Task: estimate the optB86b-vdW result for P replacing S in As1 S1 Sb1 Te2 (R3m, no. 160) (1/7 substitution) (remark: doubtful: it includes the strain energy of another functional's geometry).
Answer: substitution energy E_sub 0.76 eV